DFT results

Calculations on the Cu1 Mo1 Ni1 (11-20) surface [P-6m2, No. 187] (thickness t = 8.2 Å) with HISS (remark: doubtful: it includes the strain energy of another functional's geometry) yield a surface energy of 2.70 J/m².
With DFT-PBEsol, we obtain for the Cu1 Pd8 (110) surface [I4/mmm, No. 139] (thickness t = 17.3 Å) a surface energy of 1.89 J/m².